Computed values

Task: estimate the r2SCAN+rVV10 result for CsAgSiAs2 [Cmme].
Answer: energy above the convex hull 8 meV/atom, atomisation energy per atom 3.33 eV atom⁻¹ and density 4.87 g/cc